[HSE06 ΔSCF on r2SCAN+rVV10 geometries] bare monoclinic HfO2(-111), N atom (bonded to 2 H and N, and to Hf of the surface; donating an H bond to O) of intact adsorbed N2H4, coverage 0.76 per nm² (remark: its lab check passed, but had no case like this): binding energy E_b of the nitrogen 1s level with respect to the vacuum level of the surface without adsorbates (calibrated to one measured line) = 406.62 eV
[HSE06 ΔSCF on r2SCAN+rVV10 geometries] NH2- and NH-covered beta-phase Si3N4(0001) (6.0 and 6.0 per nm², respectively), surface N atom (bonded to 2 H and Si, and to Hf of the adsorbate; donating an H bond to N; 0.1 Å below the adsorbate-free surface's top heavy atom; one of 3 alike) beside the adsorbed product of the step Hf-N-H* + TaCl5 → Hf-N-TaCl4* + HCl (earlier: HfCl4 binds at N-H and loses Cl as HCl, then NH3 replaces the grafted group's Cl with NH2, releasing HCl (three times)), adsorbed at an areal density of 0.67/nm² (remark: its lab check passed, but had no case like this; the product may have lower forms): binding energy E_b of the nitrogen 1s level with respect to the vacuum level of the surface without adsorbates (calibrated to one measured line) = 402.21 eV, XPS chemical shift of N 1s from the substrate component = 1.78 eV
[r2SCAN ΔSCF on r2SCAN+rVV10 geometries] am-SiO2 with a surface OH concentration of 4.1 per nm², N atom (in C12H33HfN4; bonded to H, 2 C and Hf; donating an H bond to O) of reacted Hf(NEtMe)4 (turned into C12H33HfN4 (with H from the slab, on O)), adsorbed at an areal density of 0.69/nm² (remark: its lab check passed, but had no case like this; one small patch, and a learned potential made the glass; the surface is metastable, as it has a lower form; other products may be lower): binding energy E_b of the nitrogen 1s level with respect to the vacuum level of the surface without adsorbates (calibrated to one measured line) = 404.70 eV
[RPBE ΔSCF on r2SCAN+rVV10 geometries] gaseous dimethylamine (HNMe2), N atom (bonded to H and 2 C), isolated gas-phase molecule: E_B(N 1s) (E_vac = 0, calibrated to one experimental line) = 404.84 eV, shift in N 1s core ionisation energy relative to nitrogen attached to 3 H in NH3 gas = -0.68 eV
[PBEsol ΔSCF on r2SCAN+rVV10 geometries] bare anatase-phase TiO2 (101) substrate, N atom (in C2H6N; bonded to 2 C, and to Ti of the surface) of the adsorbed product of the step SiMe3(NMe2) → SiMe3* + NMe2*, adsorbed at an areal density of 0.86/nm² (remark: its lab check passed, but had no case like this; the product may have lower forms): binding energy E_b of the nitrogen 1s level with respect to the vacuum level of the surface without adsorbates (calibrated to one measured line) = 403.22 eV
[r2SCAN ΔSCF on r2SCAN+rVV10 geometries] Si(100)-(2×1), with one H on each dimer atom, N atom (in C6H18N3Ti; bonded to 2 C and Ti; one of 3 alike) of the adsorbed product of the step Si-H* + Ti(NMe2)4 → Si-Ti(NMe2)3* + HNMe2, coverage 0.85 per nm² (remark: its lab check passed, but had no case like this; the product may have lower forms): binding energy E_b of the nitrogen 1s level with respect to the vacuum level of the surface without adsorbates (calibrated to one measured line) = 402.96 eV
[r2SCAN ΔSCF on r2SCAN+rVV10 geometries] clean TiN(100), surface N atom (bonded to 5 Ti, and to Mo of the adsorbate; level with the adsorbate-free surface's top heavy atom) beside the adsorbed product of the step MoO2Cl2 → MoO2Cl* + Cl*, adsorbed at an areal density of 0.86/nm² (remark: its lab check passed, but had no case like this; the product may have lower forms): N 1s core-level binding energy relative to E_F (calibrated against one experimental peak) = 397.46 eV, XPS chemical shift of N 1s from the substrate component = 0.24 eV, N 1s initial-state shift vs. the substrate line = 0.30 eV, final-state relaxation term in BE(N 1s) − BE(substrate N 1s) = -0.06 eV
[PBEsol ΔSCF on r2SCAN+rVV10 geometries] 1 ML H(fcc)/Ru(0001), N atom (bonded to 3 C; one of 2 alike) of intact adsorbed 1,3-dimethylimidazol-2-ylidene, adsorbed at an areal density of 0.99/nm² (remark: its lab check passed, but had no case like this; at best metastable, as a reacted form is lower; the hole is probably overscreened in this small cell): N 1s core-level binding energy relative to E_F (calibrated against one experimental peak) = 400.80 eV